Task: estimate the r2SCAN result for hexagonal YRuB (No. 187).
Answer: ρλ product along the least favorable axis 18.7 ×10⁻¹⁶ Ω m²

Task: estimate the r2SCAN result for orthorhombic SrYPd₂Al₄ (No. 38).
Answer: ρλ product along the least favorable axis 23.9 ×10⁻¹⁶ Ω m²

Task: estimate the r2SCAN result for Mg3NiPd2Ga3 (P-62m).
Answer: ρλ product along the least favorable axis 13.4 ×10⁻¹⁶ Ω m²

Q: What does r2SCAN give for tetragonal TaRhPdPt (No. 119)?
A: The ρλ product along the least favorable axis is 12.6 ×10⁻¹⁶ Ω m².

Q: What does r2SCAN give for triclinic Ti₄V₂Mo₅ (No. 2)?
A: The ρλ product along the least favorable axis is 18.5 ×10⁻¹⁶ Ω m².

Task: estimate the r2SCAN result for tetragonal YRh₂Ga (No. 123).
Answer: ρλ product along the least favorable axis 38.6 ×10⁻¹⁶ Ω m²

Task: estimate the r2SCAN result for orthorhombic Ca₂NiCu₂ (No. 71).
Answer: ρλ product along the least favorable axis 19.5 ×10⁻¹⁶ Ω m²

Q: What does r2SCAN give for tetragonal Sr₂Ni₃PdSb₄ (No. 115)?
A: The ρλ product along the least favorable axis is 26.6 ×10⁻¹⁶ Ω m².

Task: estimate the r2SCAN result for SrMg11Cu (C2/m).
Answer: ρλ product along the least favorable axis 16.7 ×10⁻¹⁶ Ω m²

Task: estimate the r2SCAN result for Y5Au4Zn (P4/mmm).
Answer: ρλ product along the least favorable axis 21.0 ×10⁻¹⁶ Ω m²

Task: estimate the r2SCAN+rVV10 result for tetragonal LaScSb (No. 139).
Answer: ρλ product along the least favorable axis 66.0 ×10⁻¹⁶ Ω m² and transport spin polarization P_t 44 %

Q: What does r2SCAN give for SrMg6Sn2 (P4/mmm)?
A: The ρλ product along the least favorable axis is 20.9 ×10⁻¹⁶ Ω m².

Q: What does r2SCAN give for SrCoZn (Imma)?
A: The ρλ product along the least favorable axis is 32.5 ×10⁻¹⁶ Ω m² and the transport spin polarization P_t is 51 %.

Q: What does r2SCAN give for hexagonal ScHf₂B₆ (No. 191)?
A: The ρλ product along the least favorable axis is 16.4 ×10⁻¹⁶ Ω m².

Q: What does r2SCAN give for tetragonal Fe₇Ga (No. 139)?
A: The ρλ product along the least favorable axis is 15.8 ×10⁻¹⁶ Ω m² and the transport spin polarization P_t is 76 %.

Task: estimate the r2SCAN result for orthorhombic Y₂HfCo₂ (No. 71).
Answer: ρλ product along the least favorable axis 39.2 ×10⁻¹⁶ Ω m²

Q: What does r2SCAN give for monoclinic YGaGe (No. 9)?
A: The ρλ product along the least favorable axis is 91.7 ×10⁻¹⁶ Ω m².

Task: estimate the r2SCAN result for D024 TiPd₃ (No. 194).
Answer: ρλ product along the least favorable axis 45.1 ×10⁻¹⁶ Ω m²

Q: What does r2SCAN give for B33 HfNi (Cmcm)?
A: The ρλ product along the least favorable axis is 17.6 ×10⁻¹⁶ Ω m².

Task: estimate the r2SCAN result for tetragonal La₂MgZrO (No. 123).
Answer: ρλ product along the least favorable axis 22.3 ×10⁻¹⁶ Ω m²

Q: What does r2SCAN give for tetragonal HfAgGe (No. 139)?
A: The ρλ product along the least favorable axis is 29.1 ×10⁻¹⁶ Ω m².

Task: estimate the r2SCAN result for V6Mo5Al (Immm).
Answer: ρλ product along the least favorable axis 12.7 ×10⁻¹⁶ Ω m²

Q: What does r2SCAN give for rhombohedral La₂Pt₆SnB (No. 166)?
A: The ρλ product along the least favorable axis is 25.5 ×10⁻¹⁶ Ω m².

Task: estimate the r2SCAN result for Ni5PtAl2 (Pbam).
Answer: ρλ product along the least favorable axis 14.6 ×10⁻¹⁶ Ω m² and transport spin polarization P_t 10 %